At the r2SCAN+rVV10 level, Ir (001)/Ga$_2$O$_3$ (0001) (corundum structure) shows a film–substrate separation of 2.07 angstrom.